Computed values

Task: estimate the r2SCAN+rVV10 result for a (001) superlattice of perovskite BaTiO3 and BaSnO3 (2 and 2 cation planes in turn, stress-free) (remark: not checked against measurements).
Answer: energy relative to 0.5 perovskite BaTiO3 + 0.5 perovskite BaSnO3 6.3 meV per formula unit